Calculated properties

Formula  Symmetry  Method  Result
Ga3 Ir1 Mg3 Pd2  P-62m, no. 189  r2SCAN  mean atoms-in-molecules (AIM) basin volume for Mg 5.7 Å^3; mean atoms-in-molecules (AIM) basin volume for Ir 24.7 Å^3; mean atoms-in-molecules (AIM) basin volume for Pd 25.7 Å^3; mean atoms-in-molecules (AIM) basin volume for Ga 17.1 Å^3
B1 Ga1 Pt6 Y2  R-3m, no. 166  r2SCAN  EFG tensor eigenvalue Vzz for Y 3.84 ×10²¹ V/m²; η of the EFG at Y 0.00; EFG tensor eigenvalue Vzz for Ga -12.4 ×10²¹ V/m²; η of the EFG at Ga 0.00; Ga quadrupolar coupling magnitude 51.1 MHz; highest-frequency Ga NQR line 25.5 MHz